Compound & Space group & Theory & Volume per atom [Å3/atom] \\
\hline
Bi2AlO4Br & P4/nbm & r2SCAN+rVV10 & 15.9 \\
cubic MnNi₇H₂ & Fm-3m, No. 225 & r²SCAN & 9.2 \\